Formula, Symmetry, Functional, Result
ZnMg30CuO32, #123, r2SCAN shifted to the HSE06 gap, onset of direct absorption at 1 per μm 4.99 eV; computed onset above band gap 1.61 eV; onset of direct absorption at 10 per μm 8.32 eV; direct absorption at 589 nm 0.00 per μm; efficiency of an ideal solar cell 0.5 μm thick by direct absorption 0.1 %
Ga6YCa2, #191, r2SCAN, plasma frequency 3.57 eV; rms Fermi velocity 5.95 ×10⁵ m/s; resistivity times mean free path 24.7 ×10⁻¹⁶ Ω m²; lowest plasma frequency 3.56 eV; highest plasma frequency 3.58 eV; resistivity times mean free path along best axis 21.6 ×10⁻¹⁶ Ω m²